Computed values

| formula | case | method | remark | Ru 3d5/2 XPS peak position on a Fermi-referenced binding-energy scale calibrated with one measured line [eV] | ruthenium 3d5/2 core-electron binding energy shift (ΔCEBE) from the same level in the substrate [eV] | initial-state contribution to the substrate-referenced ruthenium 3d5/2 binding-energy shift [eV] | final-state (screening) contribution to the Ru 3d5/2 binding energy shift from the substrate line [eV] |
|---|---|---|---|---|---|---|---|
| Ru(0001) slab with an ordered (2×2) overlayer of O adatoms in threefold hcp positions (¼ monolayer) | surface Ru atom (bonded to 9 Ru, and to I of the adsorbate; 1.2 Å below the adsorbate-free surface's top heavy atom; one of 3 alike) beside reacted SiH2I2 (split into HISi (on O and Ru), H (on Ru) and I (on Ru)), coverage = 0.99/nm2 | r²SCAN ΔSCF on r²SCAN+rVV10 geometries | its lab check passed, but had no case like this; other products may be lower | 279.66 | -0.34 | -0.30 | -0.04 |